Crystal; Space group; Theory; Result
MoS₈V₂; No. 35; PBEsol+DMFT; "highest long-lived on-site d-electron moment in the paramagnetic (PM) phase 0.106 μB; largest equal-time local magnetic moment of any d shell 1.738 μB; QP mass enhancement 1.091"
Fe4Co8SiGe3; Pm-3m; PBEsol+DMFT; "highest long-lived on-site d-electron moment in the paramagnetic (PM) phase 2.583 μB; largest equal-time local magnetic moment of any d shell 2.765 μB"